r²SCAN+U predicts that monoclinic Co2V2O7 (P21/c, No. 14) has a n(Co 3d) per atom summed over filled states of 7.1, a mean energy of the filled cobalt 3d states measured from the valence band edge of -2.55 eV, a n(V 3d) per atom summed over filled states of 2.9, a mean energy of the filled vanadium 3d states measured from the valence band edge of -3.92 eV, a n(O 2p) per atom summed over filled states of 4.9 and a mean energy of the filled oxygen 2p states measured from the valence band edge of -3.27 eV.